Calculated properties

C28H24Cu2N6O12 in P-1; r2SCAN+rVV10 shifted to the HSE06 gap; zero-frequency electronic refractive index: 1.81; clamped-ion dielectric permittivity ε(∞): 3.29; optical constant n at 589 nm: 1.86; birefringence Δn at long wavelengths: 0.466; birefringence at a wavelength of 589 nm: 0.525; Abbe value: 21